* α-Ta5Si3 (I4/mcm), -1% biaxial strain in the (110) plane: PET-OMAD-S (machine-learned potential) energy relative to the unstrained structure 4.066 meV atom⁻¹, average in-plane stress (tensile positive) -4.242 GPa
* tetragonal ordered In0.5Ga0.5N (P-4m2), sheared by +1.8% between the [110] and [001] axes: PET-OMat-S (machine-learned potential) energy relative to the unstrained structure 1.437 meV atom⁻¹, shear component of the stress tensor 1.858 GPa
* trigonal ordered Cd0.5Hg0.5Se0.5Te0.5 (P3m1), (0001)-plane biaxial strain: -3%: SevenNet-l3i5 (machine-learned potential) energy relative to the unstrained structure 12.29 meV atom⁻¹, average in-plane stress (tensile positive) -1.998 GPa
* orthorhombic LiBiI4 (Imma), (001)-plane biaxial strain: -1%: GGA-PBE energy relative to the unstrained structure 0.499 meV atom⁻¹, average in-plane stress (tensile positive) -0.179 GPa